Calculated properties

Formula; System; Theory; Remark; Theoretical mean energy of the Pb p in-gap level relative to the valence band maximum [eV]; Theoretical lead p gap-level bottom, from the VBM [eV]; Theoretical E_top(Pb p gap level) − E_VBM [eV]; Occupancy of the Pb p level in the band gap [%]; Percentage of the Pb p defect level within the gap projected onto Pb [%]
zinc-blende SiC (3C, F-43m) with 3.12% Pb substitution on the C sublattice (1.5×10²¹ dopants/cm³); regularly spaced neutral dopants, constrained to the pristine r2SCAN cell, no SO coupling; TASK on r2SCAN geometries; "not checked against measurements; the valence band edge is ill-defined"; 0.96; 0.57; 1.26; 100; 32